LDA gives Co4Fe3Ge3Ni2 (space group #164) a density of states within about 0.4 eV of the Fermi level of 1.109 states/eV per atom, a spin polarisation near the Fermi level of -53.92 % and a largest spin moment on one atom of 2.689 μB.